Sr₃PuN₄ [Fmm2, #42] by r2SCAN meta-GGA → minimum plutonium–nitrogen bond distance d_min 1.97 Å, minimum strontium–nitrogen bond distance d_min 2.58 Å
Mg₃₀CoCrO₃₂ [P4/mmm, #123] by r²SCAN+U → minimum magnesium–oxygen bond distance d_min 1.99 Å, minimum chromium–oxygen bond distance d_min 2.02 Å, minimum cobalt–oxygen bond distance d_min 2.20 Å
Fe2Pd6Sb [Fmmm] by r2SCAN meta-GGA → minimum iron–palladium bond distance d_min 2.57 Å, minimum palladium–antimony bond distance d_min 2.66 Å
ordered Hf₀.₅Ti₀.₅IrAs [Pm, #6] by r2SCAN meta-GGA → minimum iridium–arsenic bond distance d_min 2.53 Å, minimum titanium–iridium bond distance d_min 2.53 Å, minimum hafnium–iridium bond distance d_min 2.61 Å